{"formula": "monoclinic HfGeSiN4", "sg": "Cm", "xc": "DFT-PBEsol", "mean electron mass [electron masses]": 0.23}
{"formula": "V6Cu2CO", "sg": "P4/mmm", "case": "+1.5% biaxial strain in the (001) plane", "xc": "DFT-PBE", "volume [Å³ per atom]": 12.3}
{"formula": "rhombohedral MoSi7C8", "sg": "R3m", "case": "+1% uniaxial strain along [0001], other dimensions held", "xc": "DFT-PBEsol", "density of states within about 0.4 eV of the Fermi level [states/eV per atom]": 0.123, "energy relative to the unstrained cell [meV/atom]": 1.730, "uniaxial stress, positive in tension [GPa]": 5.176}
{"formula": "hexagonal Ag4CTe6O", "sg": "P-62m", "xc": "RPBE", "remark": "doubtful: it includes the strain energy of another functional's geometry", "energy of formation [eV per atom]": 0.23}
{"formula": "hexagonal bismuth antimonide", "sg": "P6_3mc", "xc": "PBE+D4", "remark": "doubtful", "density of states within about 0.2 eV of the Fermi level [states/eV per atom]": 0.293}
{"formula": "hexagonal MoReTe4", "sg": "P-6m2", "xc": "DFT-PBEsol", "density of states within about 0.2 eV of the Fermi level [states/eV per atom]": 0.570, "spin polarisation near the Fermi level [%]": 26.64, "largest spin moment on one atom [μB]": 0.544}
{"formula": "rhombohedral ScBi2FeO6", "sg": "R3", "xc": "hybrid DFT (HSE06)", "calculated band gap [eV]": 3.32}
{"formula": "KNaLi2Se2", "sg": "P4mm", "case": "+2% biaxial strain in the (001) plane", "xc": "PBE0@PBE", "calculated band gap [eV]": 3.70}
{"formula": "tetragonal Sn2CGe", "sg": "P-4m2", "xc": "DFT-PBEsol", "bulk modulus [GPa]": 78}
{"formula": "tetragonal Pb5STe4", "sg": "I4/mmm", "case": "at 2 GPa", "xc": "SCAN", "mean electron mass [electron masses]": 0.19}
{"formula": "cubic trilithium arsenide", "sg": "Fm-3m", "xc": "PBE+D3", "lowest optical phonon at the zone centre (negative if imaginary) [cm⁻¹]": 206.3}
{"formula": "trigonal tin(IV) oxide", "sg": "P3_121", "xc": "PBE+D3", "calculated band gap [eV]": 1.74, "measured": "SnO2 (tetragonal, P42/mnm): band gap = 3.6 eV"}